Crystal  Symmetry  Case  Theory  Remark  Result
HfZrO4  Pc  Al on Hf's site next to N on O's site, polar orthorhombic phase, Hf and Zr in alternate (001) planes, charge +3, spin 1/2, on the O site with 2 Hf and 1 Zr at a mean 2.11 Å, about C1 symmetry, nucleus: O with 1 N at 1.32 Å, 1 Hf at 2.16 Å and 1 Zr at 2.54 Å, 1.32 Å from the atom with the most spin  DD-PBE0 on HSE06 geometries  -  isotropic ¹⁷O hyperfine coupling a -21.2 MHz; axial ¹⁷O hyperfine coupling b (A∥ = a + 2b) -41.0 MHz; quadrupole coupling eQVzz/h of ¹⁷O -11.5 MHz; net spin on the atom (in its Voronoi cell) 0.226 electrons
surface-fluorinated wurtzite ZnO(101̄0), θ(F) = 11.9 nm⁻²  -  ligand transfer F* + MoO2Cl2 → Cl* + MoO2FCl, which hands Cl to a top Zn atom (originally bonded to 4 F and 1 O), 1.34 nm² surface cell  r2SCAN+rVV10  not checked against measurements; other bonds change too; the surface is metastable, as it has a lower form  adsorption energy before reaction (negative if bound) -0.96 eV; reaction energy (from the separated reactants to the separated products) -0.49 eV; reaction energy (from the separated reactants to the adsorbed products, before desorption) -0.56 eV
H₃O⁺-assisted aqueous hydrolysis of the Ti-O bond in the Ti silicate cluster TiF₃-OSi(OH)₃  -  1 M etchant, +3 explicit H2O, hydrolytic cleavage  ωB97M-V/SMD//B3LYP-D4  this method missed its lab check; includes the metal's uptake of water; the metal may hold too few waters; forms with a further bridge, which can be much lower, were left out  Gibbs energy of the reactant complex relative to the separated reactants (25 °C) -13.6 kJ/mol; Gibbs energy of the transition state relative to the separated reactants (Ti-O breaks, 25 °C) 41.3 kJ/mol; Gibbs energy of the product complex relative to the separated reactants (25 °C) -10.5 kJ/mol
gaseous TaMeCl  -  name: chloro(methyl)tantalum  binary-encounter-Bethe (BEB) theory on G0W0 levels//ωB97X-D3(BJ)  not checked against measurements; a ground state's spin is unsure  electron-impact ionization rate coefficient (Maxwellian electrons, kT = 2 eV) 1e-15 m³/s; electron-impact ionization rate coefficient (Maxwellian electrons, kT = 3 eV) 5.8e-15 m³/s; electron-impact ionization rate coefficient (Maxwellian electrons, kT = 5 eV) 2.8e-14 m³/s; electron-impact ionization rate coefficient (Maxwellian electrons, kT = 10 eV) 1.2e-13 m³/s
a-InZnO (In:Zn = 1:2)  -  In atom (bonded to 5 O; 2.67 Å from the defect) at interstitial H (charge -1; as a hydroxyl; nearest metals Zn at 2.7 Å, In at 2.7 Å, Zn at 2.8 Å, Zn at 3.1 Å and Zn at 3.1 Å)  r²SCAN  such values missed their lab check, which had only other elements; a learned potential made the glass; it may ionize in a larger cell; metals trap two of the electrons, and in HSE06 such forms are almost never as stable as charge +1; includes a lasting rearrangement of the glass  quadrupole coupling C_Q of ¹¹⁵In 355 MHz; field-gradient asymmetry η 0.77
gaseous InH2(iPr)  -  name: dihydrido(isopropyl)indium  binary-encounter-Bethe (BEB) theory on G0W0 levels//ωB97X-D3(BJ)  not checked against measurements  total electron-impact ionization cross section at 10 eV 0.170 Å²; total electron-impact ionization cross section at 12 eV 0.789 Å²; total electron-impact ionization cross section at 15 eV 2.43 Å²; total electron-impact ionization cross section at 20 eV 5.73 Å²; total electron-impact ionization cross section at 30 eV 10.3 Å²; total electron-impact ionization cross section at 50 eV 13.9 Å²
ZnInGaO₄  #160  Au_In, ordered model, q = +2, n_def = 1×10²⁰ cm⁻³, without phonon-carrier scattering  HSE06 (partly with r2SCAN force constants) + T-matrix and Boltzmann transport  the same calculation in r2SCAN missed its lab check on dopants that give free carriers; the defect's scattering is probably a little low; the change in the bonds probably reaches beyond the atoms calculated; the real, disordered material conducts heat much less well  lattice thermal conductivity at 300 K (along c) 15.2 W/(m K)
TaAs  I41md  free-standing 1.17 nm thick (001) film, 8 atomic layers, unlike faces with the top one Ta-terminated, with 8.4 N atoms/nm² adsorbed in an ordered layer on the top face, 300 K, current along the more conductive in-plane <100> axis  PBEsol + non-self-consistent spin-orbit coupling on rescaled r2SCAN geometries  not checked against measurements  ballistic conductance per width 5.64 G₀/nm; ballistic conductance per cross-sectional area 0.375 ×10¹⁵ S/m²; ratio to the bulk's ballistic conductance per area 11.4; ratio to the bulk's conductivity (at the same constant relaxation time) 10.3
a W vacancy near the interface of h-BN on monolayer WSe2  -  3.2 Å into the monolayer WSe2 from interface 2, at a site bonded to 6 Se  TASK  one site in one model; includes a wider rearrangement of the stack; the carrier is trapped on other atoms nearby; not converged with the cell's size; the same calculation in HSE06 missed its lab check  transition level above valence band of monolayer WSe2 (0/-1) 0.49 eV; transition level above valence band of monolayer WSe2 (-1/-2) 1.14 eV
beta-Si₃N₄  -  (Ge_Si–Ge_Si) defect complex, charge -1, spin 1/2, about C1 symmetry, nucleus: Si with 4 N at 1.65 to 1.74 Å, 3.02 Å from the atom with the most spin  HSE  this charge is never the stable one  net spin on the atom (in its Voronoi cell) 0.029 electrons; net s spin on the atom (in its PAW sphere) 0.004 electrons; net p spin on the atom (in its PAW sphere) 0.010 electrons; net d spin on the atom (in its PAW sphere) 0.008 electrons
the reaction SiH2I2* → SiH2I* + I* on Si-terminated TaSi2(10-12) precovered with 7.9 Br per nm²  -  1.53 nm² cell  harmonic transition-state theory on RPBE//rev-vdW-DF2  the layer has a lower arrangement that the search missed; the surface itself rearranges; the layer rearranges into a higher form than its reference, and a lower one may exist; may include a further rebuilding of the surface; only an estimate, as no saddle converged  log10 of the reaction probability per collision from the gas (300 °C, if the layer doesn't block it) -39.8
monoclinic ZrO2  P21/c  Cl on O's site next to Mg on Zr's site, in its lowest form at each charge  HSE  the supercell may bias an open shell's anisotropy; unreliable, as a carrier is only weakly bound; not checked against measurements  transition level above the valence band top at a hydrostatic volume change of -1.5% (-1/-2) 5.248 eV; transition level above the valence band top at a hydrostatic volume change of +1.5% (-1/-2) 5.188 eV; transition level above the valence band top at +2% biaxial strain in the (001) plane (-1/-2) 5.103 eV; transition level above the valence band top at -1% strain under uniaxial stress along [100] (-1/-2) 5.254 eV; transition level above the valence band top at +1% strain under uniaxial stress along [100] (-1/-2) 5.163 eV
α-cristobalite SiO2(101) with 4.9 single silanols per nm²  -  reaction Y-O-H* + AlMe3 → Y-O-AlMe2* + CH4 (next cycle's ligand exchange; following O-H* + YCp3 → O-Y(C5H5)2* + CpH and then O-Y(C5H5)2* + H2O → O-Y(C5H5)(OH)* + CpH and then O-Y(C5H5)(OH)* + H2O → O-Y(OH)2* + CpH; the grafted Y is bonded to three O and one OH of the surface), 1.63 nm² cell  HSE06-D3(BJ)//r2SCAN+rVV10  a surface group had already gained or lost an atom, unlike in the equation; the starting fragment isn't quite the equation's  calculated gap of the thin slab with its surface states (before the step) 6.60 eV; highest occupied level of the slab (before the step, relative to vacuum) -7.75 eV; lowest unoccupied level of the slab (before the step, relative to vacuum) -1.15 eV; calculated gap of the thin slab with its surface states (at the transition state) 5.67 eV; calculated gap of the thin slab with its surface states (after the step, with any gaseous product gone) 4.81 eV; highest occupied level of the slab (after the step, with any gaseous product gone, relative to vacuum) -6.35 eV
adsorbate-free Cu (100) facet  -  surface Cu atom (bonded to 8 Cu, and to O of the adsorbate; 0.1 Å above the adsorbate-free surface's top heavy atom) beside the adsorbed product of the step CoCp(CO)2 → Co(C5H5)(CO)* + CO*, 0.99 nm⁻² coverage  r2SCAN ΔSCF on r2SCAN+rVV10 geometries  its lab check passed, but had no case like this; the product may have lower forms  core-level Cu 2p3/2 binding energy (from the Fermi level, calibrated to one measured line) 932.43 eV; core-level Cu 2p3/2 binding-energy shift (relative to the substrate's own line) -0.38 eV; initial-state part of the Cu 2p3/2 shift (relative to the substrate's own line) -0.66 eV; final-state (screening) part of the Cu 2p3/2 shift (relative to the substrate's own line) 0.28 eV
intermediate in the aqueous oxidation of the Ge-Si bond of GeH₂(SiH₃)-SiH₃ (a cluster model of SiGe) by H₂O₂  -  2 further explicit waters, etchant at 1 mol/L, multistep oxidation; at this point: with the bond whole  ωB97M-V/SMD//B3LYP-D4  -  Ge-Si Wiberg bond order (bond to the leaving group) 0.91; intrinsic atomic orbital charge on the central Ge 0.01 e; intrinsic atomic orbital charge on the leaving Si 0.56 e
Si₀.₅Ge₀.₅(100)(2×1) surface with one chlorine atom bonded to each end of every dimer  -  surface Si atom (bonded to Si and 2 Ge, and to N of the adsorbate; 1.9 Å below the adsorbate-free surface's top heavy atom) beside reacted Hf(NMe2)4 (turned into C8H24ClHfN4 (with Cl from the slab, on Si)), 0.82 nm⁻² coverage  HSE06 ΔSCF on r2SCAN+rVV10 geometries  its lab check passed, but had no case like this; one random arrangement of the alloy; other products may be lower; less sure, as electrons probably drifted into a level that the hole pulls down  core-level Si 2p3/2 binding energy (from the vacuum level of the adsorbate-free surface, calibrated to one measured line) 106.21 eV; core-level Si 2p3/2 binding-energy shift (relative to the substrate's own line) 0.77 eV